[LAK on r2SCAN geometries] amorphous InGaZnO4 (cooled at 3 K/ps), Ga atom (bonded to 4 O; 4.00 Å from the defect) at an O vacancy holding one H (charge -1; as H on metal; the missing O was bonded to 2 In and 1 Ga; nearest metals Ga at 1.5 Å, In at 1.8 Å, In at 2.3 Å, Zn at 3.1 Å and Zn at 3.2 Å) (remark: such values missed their lab check; a learned potential made the glass; it may ionize in a larger cell; metals trap two of the electrons, and in HSE06 such forms are almost never as stable as charge +1): ⁷¹Ga quadrupolar coupling constant C_Q = 16.4 MHz
[LAK on r2SCAN geometries] amorphous Ga2O3 (a-Ga2O3), Ga atom (bonded to 4 O; 3.41 Å from the defect) at interstitial H (charge +1; as a hydroxyl; nearest metals Ga at 2.4 Å, Ga at 2.6 Å, Ga at 2.6 Å, Ga at 3.1 Å and Ga at 3.4 Å) (remark: such values missed their lab check; a learned potential made the glass; includes a lasting rearrangement of the glass): ⁷¹Ga quadrupolar coupling constant C_Q = 24.3 MHz
[LAK on r2SCAN geometries] a-In–Ga–Zn–O with cation ratio In:Ga:Zn = 1:4:1, Ga atom (bonded to 4 O; 3.60 Å from the defect) at an O vacancy holding one H (charge +1; as H on metal; the missing O was bonded to 3 Ga; nearest metals Ga at 1.8 Å, Ga at 2.0 Å, Ga at 2.1 Å, Ga at 2.8 Å and Ga at 3.4 Å) (remark: such values missed their lab check; a learned potential made the glass): ⁷¹Ga quadrupolar coupling constant C_Q = -17.0 MHz
[DFT (r2SCAN)] a-In–Ga–Zn–O with cation ratio In:Ga:Zn = 1:1:2, Ga atom (bonded to 4 O; 3.59 Å from the defect) at an O vacancy (charge 0; the missing O was bonded to 1 In, 1 Ga and 1 Zn; nearest metals Ga at 1.4 Å, In at 1.8 Å, Zn at 2.4 Å, Zn at 3.2 Å and Zn at 3.3 Å) (remark: such values missed their lab check; a learned potential made the glass): ⁷¹Ga quadrupolar coupling constant C_Q = -18.3 MHz, quadrupolar asymmetry parameter η_Q = 0.68